First-principles data

Calculations on rock-salt rubidium bromide (Fm-3m, #225) with a learned potential, quasi-harmonic to first order, on a structure that the potential relaxed and DFT didn't yield a mean linear thermal expansion at 300 K by a learned potential of 31.6 10⁻⁶/K, a mean Grüneisen parameter at 300 K by a learned potential of 1.47, a thermal pressure coefficient at 300 K by a learned potential of 1.51 MPa/K, a thermal expansion along a at 300 K by a learned potential of 31.6 10⁻⁶/K, a thermal expansion along b at 300 K by a learned potential of 31.6 10⁻⁶/K and a thermal expansion along c at 300 K by a learned potential of 31.6 10⁻⁶/K. Experiment gives it a linear thermal expansion coefficient of 38 10⁻⁶/K (NaCl type) and a Grüneisen parameter of 1.537 (rock salt, single crystal, 295 K).
With a learned potential, quasi-harmonic to first order, on a structure that the potential relaxed and DFT didn't, we obtain for Cs2S (Fm-3m) a mean linear thermal expansion at 300 K by a learned potential of 26.9 10⁻⁶/K, a mean Grüneisen parameter at 300 K by a learned potential of 1.45, a thermal pressure coefficient at 300 K by a learned potential of 1.35 MPa/K, a thermal expansion along a at 300 K by a learned potential of 26.9 10⁻⁶/K, a thermal expansion along b at 300 K by a learned potential of 26.9 10⁻⁶/K and a thermal expansion along c at 300 K by a learned potential of 26.9 10⁻⁶/K.
With a learned potential, quasi-harmonic to first order, on a structure that the potential relaxed and DFT didn't, we obtain for Ce2Ir2O7 (Fd-3m) a mean linear thermal expansion at 300 K by a learned potential of 9.2 10⁻⁶/K, a mean linear thermal expansion from 300 to 1000 K by a learned potential of 10.7 10⁻⁶/K, a mean Grüneisen parameter at 300 K by a learned potential of 2.08, a thermal pressure coefficient at 300 K by a learned potential of 5.53 MPa/K, a thermal expansion along a at 300 K by a learned potential of 9.2 10⁻⁶/K and a thermal expansion along b at 300 K by a learned potential of 9.2 10⁻⁶/K.
With a learned potential, quasi-harmonic to first order, on a structure that the potential relaxed and DFT didn't, we obtain for AgGaI$_4$ (silver gallium iodide) (I-4, #82) a mean linear thermal expansion at 300 K by a learned potential of 31.3 10⁻⁶/K, a mean Grüneisen parameter at 300 K by a learned potential of 1.08, a thermal pressure coefficient at 300 K by a learned potential of 1.16 MPa/K, a thermal expansion along a at 300 K by a learned potential of 39.6 10⁻⁶/K, a thermal expansion along b at 300 K by a learned potential of 39.6 10⁻⁶/K and a thermal expansion along c at 300 K by a learned potential of 14.6 10⁻⁶/K.
With PET-OMAD, quasi-harmonic to first order (on a structure that the potential relaxed and DFT didn't), we obtain for KInTe$_2$ (potassium indium telluride) (I4/mcm, #140) a mean linear thermal expansion at 300 K by a learned potential of 18.4 10⁻⁶/K, a mean Grüneisen parameter at 300 K by a learned potential of 0.85, a thermal expansion along a at 300 K by a learned potential of 16.8 10⁻⁶/K, a thermal expansion along b at 300 K by a learned potential of 16.8 10⁻⁶/K and a thermal expansion along c at 300 K by a learned potential of 21.5 10⁻⁶/K.
With a learned potential, quasi-harmonic to first order, on a structure that the potential relaxed and DFT didn't, we obtain for Mg$_2$Ti$_2$NbN$_5$ (magnesium titanium niobium nitride) (I4$_1$/a, #88) a mean linear thermal expansion at 300 K by a learned potential of 8.6 10⁻⁶/K, a mean linear thermal expansion from 300 to 1000 K by a learned potential of 10.3 10⁻⁶/K, a mean Grüneisen parameter at 300 K by a learned potential of 2.00, a thermal pressure coefficient at 300 K by a learned potential of 6.12 MPa/K, a thermal expansion along a at 300 K by a learned potential of 8.1 10⁻⁶/K and a thermal expansion along b at 300 K by a learned potential of 8.1 10⁻⁶/K.